Relaxed structures from a DFT study of In on Hf's site near the interface of amorphous HfO2 on amorphous InGa3Zn2O8

They can include metastable forms and reference structures, such as a clean host or a free molecule. Learned potentials proposed many of the starting structures, and made any amorphous part.

A periodic cell (Ga60Hf79In21O320Zn40, charge -1), relaxed in HSE06:
520
Lattice="11 11 0 -11 11 0 0 0 25.96" pbc="T T T"
O -4.765 8.418 0.015
O 6.229 8.413 0.028
Ga 0.863 4.843 0.153
Ga 0.844 15.86 0.167
O 0.661 1.348 0.411
O 0.659 12.381 0.421
Ga 1.755 9.392 0.529
Ga -9.206 9.38 0.563
O 4.495 5.729 0.732
O -6.709 10.996 0.669
O 4.198 11.015 0.693
O 4.49 16.756 0.735
O -0.74 5.838 0.932
O 0.432 8.121 0.874
O -7.578 8.467 0.912
O 3.383 8.466 0.887
O -0.74 16.863 0.935
O 0.463 19.123 0.858
Zn -6.235 12.896 0.993
Zn 4.748 12.88 0.974
In -1.224 2.455 1.126
In -1.225 13.444 1.119
O -3.275 9.966 1.278
O 7.722 9.977 1.284
O 1.809 5.513 1.643
O -3.831 5.845 1.699
Zn -3.695 11.849 1.685
Zn 7.292 11.862 1.655
O 1.807 16.527 1.657
O -3.827 16.859 1.699
Zn -3.939 7.969 1.763
Zn 7.056 7.98 1.776
In -1.212 9.792 1.821
In 9.782 9.81 1.827
O -9.947 10.38 1.967
O 1.048 10.384 1.964
Zn -5.316 15.586 2.049
Ga -6.504 9.775 2.09
Ga 4.46 9.777 2.071
O -4.789 13.63 2.143
O 6.205 13.623 2.136
Zn 5.679 15.576 2.05
Ga -9.585 12.292 2.157
Ga 1.421 12.3 2.155
O -7.841 13.032 2.202
O 3.156 13.053 2.214
Ga 0.502 6.774 2.252
Ga 0.5 17.787 2.26
O 0.598 3.029 2.413
In 3.454 6.762 2.423
O -2.019 7.773 2.357
O 0.59 14.038 2.422
In 3.456 17.77 2.442
O -2.009 18.789 2.353
Ga -2.117 5.63 2.529
O -1.654 11.853 2.475
O 9.367 11.855 2.483
Ga -2.116 16.631 2.525
O -2.081 3.741 2.573
O -2.09 14.742 2.551
Zn 2.606 3.851 2.7
Zn 2.598 14.864 2.702
O 5.189 8.079 2.846
O -5.79 8.078 2.86
O -5.216 11.051 2.975
O 5.766 11.052 2.958
O 1.721 7.837 3.141
O 1.72 18.852 3.146
O 4.213 4.917 3.369
O 4.215 15.922 3.37
O -0.412 5.807 3.543
O -7.648 10.168 3.486
O 3.346 10.161 3.497
O -0.415 16.811 3.545
Zn -3.461 13.903 3.597
Zn 7.531 13.893 3.594
Ga 1.516 9.644 3.724
Ga -9.483 9.655 3.735
Zn -6.94 12.012 3.71
Zn 4.056 12.013 3.702
Ga 0.14 4.079 3.891
Ga 0.145 15.086 3.899
O -0.718 9.63 3.973
O -0.712 20.632 3.983
O -9.828 11.75 4.098
O 1.166 11.754 4.095
O -2.815 6.044 4.306
O -2.816 17.048 4.299
Ga 6.732 10.645 4.442
In -1.969 7.956 4.495
Ga -4.256 10.643 4.464
In -0.918 11.784 4.497
In 10.082 11.785 4.504
In -1.974 18.962 4.493
O 1.878 4.289 4.569
O 1.88 15.299 4.58
Ga -5.574 7.869 4.711
Ga 5.41 7.87 4.699
O -3.924 8.878 4.693
O 7.066 8.878 4.668
O 3.47 6.904 4.889
O 8.02 11.938 4.945
O 3.474 17.909 4.888
O -0.751 2.958 5.043
O -2.973 11.939 4.954
O -0.761 13.965 5.04
O -4.387 14.563 5.101
O 6.608 14.56 5.098
Ga 3.448 5.06 5.154
Ga 3.454 16.063 5.158
O -7.314 12.96 5.285
O 3.685 12.952 5.287
Ga -3.786 5.189 5.557
O 1.595 9.289 5.582
Ga -3.787 16.196 5.554
O 1.605 20.297 5.591
O -5.106 6.434 5.72
O 5.895 6.441 5.713
O -5.141 11.231 5.969
O 5.857 11.224 5.959
In 1.902 12.248 6.019
In -9.096 12.252 6.024
Ga 2.749 8.024 6.129
Ga 2.755 19.026 6.133
Zn -5.932 13.911 6.167
Zn 5.064 13.907 6.167
O -6.434 8.689 6.347
O 4.56 8.688 6.341
O -1.284 7.897 6.454
O -1.286 18.9 6.451
O -0.204 0.323 6.567
O -0.207 11.321 6.565
Zn -0.001 9.318 6.683
Zn 0.001 20.32 6.681
Ga -0.553 3.396 6.806
O 4.068 4.533 6.831
Ga -3.566 12.091 6.759
Ga 7.427 12.081 6.75
Ga -0.557 14.396 6.805
O 4.07 15.532 6.833
Ga -6.265 10.375 7.109
Ga 4.73 10.375 7.1
O 1.05 2.637 7.323
O -0.462 5.141 7.292
O -3.057 5.182 7.277
O 1.045 13.633 7.32
O -0.463 16.141 7.294
O -3.058 16.187 7.275
Zn -5.346 7.232 7.416
Zn 5.651 7.237 7.409
O -7.977 11.004 7.389
O 3.018 10.998 7.385
O -1.911 2.33 7.58
Ga -1.88 6.606 7.618
O -4.684 13.315 7.572
O -1.915 13.329 7.58
O 6.317 13.309 7.569
Ga -1.88 17.61 7.617
O 2.045 7.42 7.712
O 2.047 18.419 7.712
O -2.707 10.761 7.793
O 8.294 10.76 7.788
O -3.601 7.642 8.232
O 7.395 7.645 8.229
Ga -1.102 11.65 8.194
Ga 9.897 11.652 8.194
Zn 0.925 5.889 8.277
Zn 0.926 16.889 8.275
O -5.229 10.39 8.608
O 5.769 10.392 8.599
In -3.315 3.598 8.675
O 0.411 9.79 8.663
In -3.316 14.604 8.675
O 0.412 20.793 8.663
Ga 4.208 4.668 8.764
Ga 7.44 9.411 8.85
Ga 4.21 15.667 8.766
O -6.456 6.655 8.893
O 4.543 6.656 8.889
Ga -3.558 9.409 8.853
Ga -8.803 10.335 8.9
Ga 2.197 10.333 8.898
Zn 1.779 2.654 9.027
Zn 1.78 13.652 9.022
O -0.804 6.888 9.213
Zn -5.531 12.537 9.184
Zn 5.471 12.531 9.181
O -7.229 13.877 9.156
O 3.772 13.875 9.154
O -0.804 17.892 9.21
Ga 2.849 7.385 9.448
Ga 2.849 18.386 9.448
O 2.371 5.458 9.598
O -7.549 9.174 9.587
O 3.451 9.173 9.586
O -4.989 15.636 9.554
O 6.012 15.633 9.555
O 2.371 16.459 9.597
Ga -0.276 8.68 10.011
O -9.048 11.775 9.972
O 1.952 11.773 9.969
O -1.099 11.985 10.027
O 9.9 11.984 10.028
Ga -0.277 19.684 10.01
O -2.052 9.312 10.122
O 8.946 9.315 10.12
O -3.824 13.056 10.094
O 7.174 13.054 10.095
In -4.678 6.636 10.191
In 6.321 6.639 10.185
O -2.136 4.155 10.443
O -2.136 15.157 10.441
O -4.575 8.828 10.479
O 6.424 8.832 10.476
O 1.337 7.818 10.604
O 1.337 18.821 10.602
Ga -1.446 5.86 10.68
Ga -6.135 9.884 10.671
Ga 4.862 9.883 10.672
Ga -1.446 16.863 10.677
O 1.124 3.146 10.764
O -6.175 11.703 10.773
O 4.824 11.701 10.771
O 1.126 14.146 10.759
Ga -2.691 11.939 11.011
Ga 8.309 11.939 11.014
Zn -10.521 11.442 11.129
Zn 0.481 11.439 11.127
O -2.855 6.851 11.168
In -7.688 12.995 11.209
In 3.312 12.995 11.205
O -2.856 17.853 11.163
Ga 1.843 4.805 11.405
Ga 1.845 15.804 11.403
Zn -3.747 14.478 11.567
Zn 7.253 14.478 11.568
O 3.531 4.014 11.702
O -0.027 5.319 11.696
Ga -3.047 8.805 11.673
Ga 7.952 8.807 11.671
O 3.534 15.014 11.699
O -0.026 16.321 11.69
O 0.092 9.593 11.849
O 0.091 20.595 11.848
O -5.904 6.663 11.874
O 5.096 6.663 11.869
In -0.709 3.144 12.046
In -0.709 14.144 12.04
O -3.305 10.686 12.201
O 7.695 10.686 12.204
O -6.468 9.372 12.386
O 4.529 9.369 12.384
Ga 4.728 5.051 12.532
Ga 1.137 8.027 12.493
O -2.625 13.1 12.497
O 8.375 13.1 12.5
Ga 4.73 16.049 12.535
Ga 1.138 19.029 12.491
O -0.001 1.285 12.816
O 2.109 6.312 12.821
O -0.003 12.285 12.81
O 2.11 17.313 12.818
O -8.177 11.946 12.925
O 2.82 11.946 12.921
O -4.778 15.102 12.977
O 6.226 15.105 12.98
Zn -5.298 8.054 13.19
Zn 5.7 8.053 13.187
O 1.275 3.71 13.346
O 1.274 14.711 13.338
O -0.402 7.401 13.412
O -3.392 8.242 13.361
O 7.606 8.241 13.358
O -0.403 18.402 13.406
Zn -0.603 10.414 13.464
Zn 10.398 10.413 13.466
Zn -7.54 10.217 13.626
Zn 3.459 10.218 13.624
O -1.29 4.197 13.819
O -1.291 15.199 13.811
Hf 0.256 5.515 13.879
Hf 0.256 16.516 13.871
O 2.114 8.611 14.049
O 2.114 19.611 14.05
Hf 1.572 1.929 14.11
Hf -3.578 11.793 14.088
Hf 7.422 11.793 14.093
Hf 1.568 12.93 14.105
O 4.305 5.238 14.377
O 4.305 16.238 14.378
Zn -2.072 7.464 14.533
Zn -2.076 18.458 14.528
Hf 3.184 6.922 14.711
O -2.063 10.678 14.722
O 8.938 10.678 14.724
O -5.263 13.013 14.718
O 5.737 13.018 14.718
Hf 3.185 17.922 14.709
O -6.072 7.931 14.967
O 4.926 7.932 14.964
O -10.452 10.794 15.056
O 0.546 10.798 15.056
Hf -5.26 15.005 15.051
Hf 5.742 15.009 15.055
O -4.861 10.606 15.27
O 6.135 10.608 15.266
O -2.523 13.124 15.331
O 8.48 13.124 15.338
O 1.664 5.68 15.369
O 1.665 16.678 15.362
O -7.693 10.571 15.525
O 3.307 10.572 15.52
O -7.963 13.429 15.503
O 3.031 13.43 15.497
O -3.665 5.042 15.603
O -0.917 5.937 15.622
O -3.667 16.04 15.593
O -0.918 16.938 15.613
O 0.408 2.191 15.761
Hf -1.856 4.077 15.821
O 0.398 13.199 15.751
Hf -1.857 15.076 15.813
Hf -1.051 11.844 16.104
Hf 9.952 11.842 16.107
Hf -6.385 11.969 16.121
Hf 4.607 11.976 16.116
O -3.033 7.888 16.159
Hf -9.42 9.45 16.157
Hf 1.579 9.451 16.154
O -3.04 18.883 16.153
Hf -4.828 8.847 16.433
Hf 6.166 8.848 16.431
O 2.714 7.677 16.596
O 2.714 18.674 16.596
O 0.001 8.102 16.713
O 0.002 19.101 16.705
O -5.585 14.938 17.034
O 5.41 14.94 17.037
O -0.038 4.106 17.066
Hf 0.682 6.193 17.089
O -0.039 15.114 17.06
Hf 0.683 17.194 17.08
Hf 1.835 2.978 17.156
Hf 1.829 13.982 17.15
O -0.897 10.378 17.496
O 10.116 10.372 17.492
O -5.508 7.173 17.553
O 5.488 7.172 17.55
O -5.04 12.195 17.614
O 5.951 12.199 17.607
O -2.551 4.262 17.73
O -2.551 15.274 17.72
Hf -1.864 19.484 17.741
Hf -4.148 5.603 17.816
Hf -1.862 8.483 17.754
Hf -4.149 16.609 17.81
O -1.463 1.823 17.881
O -6.058 9.7 17.907
O -3.512 9.675 17.909
O 4.941 9.695 17.911
O 7.49 9.681 17.895
O -8.837 10.078 17.894
O 2.158 10.091 17.881
O -1.47 12.838 17.871
O -7.49 12.864 17.886
O 3.498 12.87 17.881
O 2.177 4.82 18.007
O 2.176 15.824 18.004
Hf -7.311 8.069 18.439
Hf 3.68 8.068 18.442
O 1.048 12.762 18.539
O 1.068 1.756 18.551
O -2.761 6.83 18.691
O -2.76 17.839 18.683
Hf -5.714 13.822 18.806
Hf 5.274 13.821 18.812
Hf -0.937 3.636 18.916
O -0.247 5.748 18.916
Hf -0.937 14.649 18.908
O -0.246 16.765 18.909
O 1.655 7.501 18.985
O 1.664 18.509 18.989
Hf -4.578 10.926 19.222
Hf 6.406 10.927 19.21
Hf -0.912 11.427 19.241
Hf 10.082 11.404 19.248
Hf -8.309 11.484 19.315
Hf 2.68 11.489 19.316
O -4.908 15.742 19.425
O 6.095 15.737 19.431
O -0.864 19.43 19.54
O -0.87 8.413 19.553
O 3.829 6.425 19.656
O 3.836 17.431 19.66
O -4.077 13.084 19.803
O 6.913 13.081 19.806
Hf 1.78 5.615 19.921
Hf 1.781 16.619 19.918
O -6.358 11.921 19.98
O 4.63 11.921 19.962
O -7.718 9.409 20.089
O 3.254 9.408 20.081
O -2.619 10.801 20.111
O 8.366 10.797 20.102
O -10.211 10.776 20.172
O 0.783 10.774 20.157
O 0.747 3.877 20.315
O -2.122 4.506 20.301
O 0.734 14.897 20.31
O -2.13 15.524 20.285
O -1.099 2.057 20.444
O -1.113 13.08 20.443
O -6.795 14.425 20.438
O 4.199 14.431 20.441
Hf -1.541 6.491 20.459
Hf 0.955 8.766 20.524
Hf -1.542 17.503 20.451
Hf 0.965 19.764 20.514
O -4.843 9.744 20.917
O 6.142 9.744 20.908
O -8.612 12.579 21.128
O 2.363 12.609 21.103
Hf 4.732 5.321 21.182
Hf 4.734 16.317 21.185
O 0.405 6.766 21.268
O -2.923 7.687 21.341
Hf -3.412 14.27 21.283
Hf 7.568 14.267 21.291
O 0.404 17.788 21.269
O -2.944 18.687 21.32
Hf 0.586 2.26 21.52
Hf 0.569 13.283 21.533
O 2.659 5.584 21.742
O 2.652 16.601 21.74
Hf -2.863 9.636 21.808
Hf 8.089 9.628 21.79
Hf -6.607 9.052 21.866
Hf 4.364 9.065 21.872
O -0.693 9.471 21.935
O -0.729 20.463 21.918
O -4.366 4.928 21.98
O -5.716 7.184 22.003
O 5.286 7.175 21.983
Hf -6.777 13.007 22.009
Hf 4.196 12.997 22.029
O -4.372 15.912 21.982
O 2.268 8.422 22.131
O 2.284 19.438 22.135
O -1.877 5.73 22.532
O -6.733 10.966 22.533
O 4.227 10.974 22.483
O -4.769 13.153 22.515
O 6.214 13.171 22.527
O -1.882 16.74 22.509
O -2.297 2.78 22.899
O -2.295 13.8 22.907
O -6.762 14.967 22.903
O 4.245 15.004 22.889
Hf -3.796 17.694 22.947
Hf -3.781 6.698 22.96
O 0.511 3.441 23.115
Hf 1.624 6.757 23.072
O 0.496 14.483 23.117
Hf 1.628 17.773 23.071
O 0.434 0.922 23.233
O 0.395 11.964 23.219
O 7.109 8.737 23.435
O -3.884 8.75 23.437
O -2.315 10.734 23.493
O 8.669 10.726 23.476
Hf -0.349 21.146 23.724
Hf -1.307 4.312 23.815
Hf -0.277 10.139 23.77
Hf -1.32 15.346 23.824
O 0.316 8.163 23.957
O -6.751 8.922 24.013
O 4.24 8.866 23.978
O -7.818 12.702 24.017
O 3.148 12.808 23.983
O 0.348 19.219 23.978
O 3.066 6.333 24.423
Hf -3.894 13.236 24.418
Hf 7.098 13.232 24.428
O 3.081 17.357 24.409
O 0.286 5.771 24.5
O -5.233 5.978 24.468
O 5.761 5.992 24.46
O 0.283 16.803 24.497
Hf -7.052 10.859 24.566
In 3.902 10.869 24.57
Hf 1.288 2.151 24.678
O -4.897 11.325 24.718
Hf 1.278 13.169 24.664
Hf 4.137 4.496 24.785
O -2.614 6.788 24.775
O 6.176 11.358 24.772
Hf 4.114 15.472 24.77
O -2.593 17.767 24.758
O 1.707 10.295 24.918
O -2.971 4.021 24.957
O -9.059 10.327 24.978
O -2.999 15.021 24.957
Hf -3.495 9.924 25.11
Hf 7.483 9.905 25.117
Hf 4.583 7.492 25.34
Hf -0.827 7.35 25.389
Hf -6.393 7.454 25.357
O -5.579 14.018 25.411
O 5.421 14.04 25.42
Hf -0.819 18.373 25.388
O -0.321 3.48 25.515
O 2.33 3.806 25.468
O -1.384 9.43 25.493
O -0.35 14.507 25.521
O 2.302 14.842 25.477
O -1.393 20.438 25.49
Zn -3.779 5.532 25.787
Zn -3.79 16.554 25.785
O -2.772 12.395 25.91
O 8.264 12.44 25.929
